Simulation summary

Within derived from AMSET without the carriers' screening of phonons (r2SCAN's bands fitted to HSE06's, with spin-orbit coupling), and from the phonons' Boltzmann equation (r2SCAN), Cu₂HgS₂SiTe₂ in C2 is found to have a peak p-type ZT at 600 K with the lattice thermal conductivity scaled from 300 K of 0.67.
C₃Lu₃Y in R3c (temperature: 600, bands: hse06, carriers: holes, doping: 19) was studied in derived from AMSET without the carriers' screening of phonons (r2SCAN's bands fitted to HSE06's, with spin-orbit coupling), and from the phonons' Boltzmann equation (r2SCAN), where its peak p-type ZT at 600 K with the lattice thermal conductivity scaled from 300 K equals 0.28.